Simulation summary

Calculations on BiSbOS2 (Cmc21) with MACE-MPA-0 (machine-learned potential) yield a bulk modulus K of 24 GPa.
Calculations on lead at the indium position (Pb$_\text{In}$) (next to 2 Ir) in SrIrIn$_{4}$ (Pmma, no. 51) (substituted fraction x = 1/16) with r²SCAN yield a DOS near E$_{F}$ (about ±0.4 eV) of 0.228 states/eV per atom.
With GGA-PBEsol, we obtain for a (11$\bar{2}$0)-oriented Mg$_{2}$CoSn surface (P6$_{3}$/mmc, no. 194) (8.8-Å-thick slab) a DOS near E$_{F}$ (about ±0.2 eV) of 0.826 states/eV per atom.
With N12-SX, we obtain for a (100)-oriented K$_{4}$AgCl$_{5}$ surface (I4, no. 79) (19.1-Å-thick slab) a calculated smallest direct gap of 4.554 eV.
With SevenNet-0 (machine-learned potential), we obtain for BaCa3Mg4Bi8 (I4mm) a volume of 32 Å3/atom.
With GGA-PBEsol, we obtain for Zn2SeTe (I-42d) a θ$_{D}$^el of 246.4 K.
With HSE, we obtain for a (110)-oriented ordered NbW$_{0.8}$Mo$_{0.2}$ surface (P4/mmm, no. 123) (6.8-Å-thick slab) a WF of 4.8 eV.
With HSE, we obtain for iodine at the tellurium position (I$_\text{Te}$) (next to 1 Ag and 3 Pt) in Pt$_{3}$Ag$_{3}$Te$_{8}$ (R$\bar{3}$m, no. 166) (substituted fraction x = 1/16) a DOS near E$_{F}$ (about ±0.4 eV) of 0.432 states/eV per atom.